| Compound | Space group | System | Theory | Remark | -d ln D/d(1/k<sub>BT</sub>) at 300 °C, D being the net-transport (not tracer) diffusivity of Zr along a [eV] | log10 of the mass-transport (non-tracer) diffusion coefficient of Zr along the a axis in cm²/s at 100 °C | log10 of the mass-transport (non-tracer) diffusion coefficient of Zr along the a axis in cm²/s at 300 °C | log10 of the mass-transport (non-tracer) diffusion coefficient of Zr along the a axis in cm²/s at 400 °C |
|---|---|---|---|---|---|---|---|---|
| ZrAl | Cmcm | stoichiometric crystal | RPBE + transition-state theory with r2SCAN vibrations | the same calculation in r2SCAN missed its lab check on diffusion in compounds; a lower path may exist | 4.20 | -57.4 | -37.7 | -32.2 |